According to PBEsol, the band of the bend of OH bonded to In (mixed with the torsion of OH bonded to Si; Si-O stretch of OH bonded to In and Si; 2 modes per cell) at the reacting site before the step In-O-H* + HfCl4 → In-O-HfCl3* + HCl (earlier: InMe3 binds at O-H and loses Me as CH4, then H2O replaces the grafted group's Me with OH, releasing CH4 (twice)) on alpha-cristobalite SiO₂ (101) surface carrying 4.9 × 10¹⁴ single silanols/cm² (in-plane cell area of 1.6 nm²) (remark: not checked against measurements) has a surface-normal component of the infrared intensity per cell of 18 km/mol.